Computed values

formula & symmetry & case & method & remark & result & measured \\
\hline
Bi$_{3}$SbTe$_{2}$ & P$\bar{3}$m1 & - & r2SCAN+rVV10 & - & crystal density 8.11 g/cm³; formation energy with respect to competing phases 7 meV/atom; E$_{coh}$ per atom 2.73 eV atom⁻¹; D(E$_{F}$) 0.03 per eV per atom & - \\
MgB$_{12}$C$_{2}$ & Pm & - & the study of doping limits (r2SCAN, against HSE06's band edges) & - & n-type doping limit below the conduction band minimum -0.52 eV; Fermi-level limit for hole doping, measured upward from the top of the valence band 0.89 eV & - \\
Cd3SbO4(BO3) & Pna21 & F on O's site & the study of a defect in HSE06 (on r2SCAN's structures) & - & impurity donor depth below the bottom of the conduction band with the HSE06 hybrid functional 0.20 eV; defect acceptor ionization energy E$_{A}$ − E$_{V}$ calculated with HSE06 2.43 eV; ionisation energy of the defect's deepest level with respect to the nearer band edge (HSE06) 0.20 eV & - \\
Sm$_{2}$Pd$_{5}$Cu$_{5}$(100) surface & Pmmm & - & r2SCAN & - & surface formation energy 1.52 J/m2 & - \\
SrLa$_{8}$Ir$_{4}$ & I4/m & - & r2SCAN & - & crystal density 6.97 g/cm³; formation energy with respect to competing phases 6 meV/atom; E$_{coh}$ per atom 5.37 eV atom⁻¹; D(E$_{F}$) 0.84 per eV per atom & - \\
sulvanite-type Cu$_{3}$VTe$_{4}$ & - & - & HSE06 with spin-orbit coupling where it matters, at 300 K & - & valence-band DOS effective mass m$_{d}$* from HSE06 0.74 m₀ & - \\
Zn$_{2}$SnS$_{4}$(100) surface & I$\bar{4}$ & - & r2SCAN+rVV10 & about 0.9 eV less on a face of like energy & VBM depth below vacuum (semi-local functional) 7.41 eV; depth of the conduction band minimum below the vacuum level in semilocal DFT 5.47 eV & - \\
Gd$_{2}$Mo$_{3}$O$_{12}$(11$\bar{1}$) surface & C2/c & atoms: as cut, against: GaAs & r2SCAN & - & VBM depth below vacuum (semi-local functional) 9.79 eV; depth of the conduction band minimum below the vacuum level in semilocal DFT 6.17 eV; E$_{CBM}$ − E$_{CBM}$(GaAs) at the semi-local DFT level -2.01 eV; VBO for holes coming from GaAs (non-hybrid DFT) 4.68 eV; lower of the electron and hole injection barriers from GaAs in non-hybrid DFT -2.01 eV & - \\
Ag$_{8}$Hg$_{3}$AuGe$_{4}$Te$_{8}$S$_{8}$ & P1 & - & r2SCAN+rVV10 & - & crystal density 6.40 g/cm³; formation energy with respect to competing phases 68 meV/atom; E$_{coh}$ per atom 3.03 eV atom⁻¹; D(E$_{F}$) 0.23 per eV per atom & - \\
SrCaSmBiO$_{6}$(010) surface & Pc & - & r2SCAN+rVV10 & about 0.4 eV more on a face of like energy; 4f levels left out & VBM depth below vacuum (semi-local functional) 6.34 eV; depth of the conduction band minimum below the vacuum level in semilocal DFT 3.39 eV & - \\
HfPdCuIn & F-43m & (311) surface & r2SCAN & - & surface formation energy 1.79 J/m2 & - \\
BaLaCuTe$_{3}$ & Pnma & - & DD-r2SCANH with spin-orbit coupling & - & computed band gap 1.42 eV & - \\
Bi$_{2}$MgS$_{4}$ & Fd$\bar{3}$m & $\mathrm{H_{i}}$ & r2SCAN+rVV10, against HSE06's band edges & - & trap depth of the deepest defect level, relative to the nearest band edge 0.50 eV; donor ionisation energy (E$_{C}$ − E$_{D}$) 0.50 eV; acceptor ionization energy 1.78 eV; formation energy of interstitial H⁺ with the Fermi level at the valence band maximum -0.06 eV & - \\
CuCd$_{6}$ & Cmcm & - & r2SCAN & - & magnetization M 0.00 μB/atom & - \\
Ca6N3HI2 & P-3m1 & - & HSE06 & - & computed minimum vertical gap between the valence and conduction bands 3.35 eV; computed band gap in the presence of spin-orbit coupling 2.84 eV; crystal density 3.63 g/cm³; formation energy with respect to competing phases 17 meV/atom & - \\
Sr$_{2}$WO$_{5}$(100) surface & Pnma & - & r2SCAN & - & surface formation energy 0.74 J/m2 & - \\
PrIrBr & P$\bar{3}$m1 & - & r2SCAN+D4 & - & E$_{f}$ -1.39 eV atom⁻¹ & - \\
Sr$_{3}$(BO$_{3}$)$_{2}$ & Pnnm & $\mathrm{H_{i}}$ & derived from HSE06, and from the study of a defect (r2SCAN, against HSE06's band edges) & - & ΔE$_{f}$(H⁺) for E$_{F}$ at the donor level of hydrogen 1.89 eV & - \\
BaNdMn$_{2}$O$_{5}$ & P4/mmm & - & r2SCAN & - & formation energy with respect to competing phases -41 meV/atom & - \\
Li$_{2}$CdSnSe$_{4}$ & I$\bar{4}$2m & - & r2SCAN+rVV10 & - & crystal density 4.53 g/cm³; formation energy with respect to competing phases -18 meV/atom; E$_{coh}$ per atom 3.26 eV atom⁻¹ & Li2CdSnSe4 (orthorhombic): density 4.511 g/cm³ (calculated from X-ray cell) \\
cubic SrTiO$_{3}$ & - & neutral $\mathrm{v_{O}}$, O-rich chemical potentials & r2SCAN & - & energy of formation 5.01 eV & - \\
Bi$_{13}$O$_{20}$ & I23 & - & r2SCAN+rVV10 & the magnetic order is undecided & maximum local magnetic moment 0.19 μB; μ$_{0M}$ 0.02 T; energy gain of the FM state over the most stable alternative spin configuration 0.0 meV per magnetic atom & - \\
CdZnSe2 & I-42d & - & r2SCAN+rVV10 & - & E$_{f}$ -0.77 eV atom⁻¹ & - \\
PtHfTe$_{4}$ & Pmn2$_{1}$ & - & r2SCAN+D4 & - & E$_{f}$ -0.67 eV atom⁻¹ & - \\
L21 YbAu$_{2}$In & - & - & r2SCAN+rVV10 & - & magnetization M 0.00 μB/atom & - \\
SrNb$_{2}$O$_{4}$ & Pbcm & - & r2SCAN+rVV10 & - & volume per atom 13.3 Å³ per atom & - \\
PrMg$_{2}$Cu$_{9}$ & P6$_{3}$/mmc & - & r2SCAN & - & modulus of rigidity (G) 45 GPa; modulus of elasticity in tension 118 GPa & - \\
Cs$_{2}$ZnZrSe$_{4}$ & Fddd & - & r2SCAN & - & computed band gap 2.94 eV & - \\
NaRe$_{3}$As$_{2}$ & C2/m & - & r2SCAN & - & volume per atom 18.5 Å³ per atom & - \\
Ca$_{3}$Au$_{2}$Bi$_{2}$ & Cmmm & - & HSE06 with spin-orbit coupling & - & E$_{g}$(HSE06) − E$_{g}$(HSE06+SOC) 0.00 eV & - \\
ZrCo$_{3}$B$_{2}$ & P6/mmm & - & r2SCAN & - & E$_{f}$ -0.47 eV atom⁻¹ & - \\
CaTaPd6 & P4/mmm & - & r2SCAN & - & incompressibility 149 GPa & - \\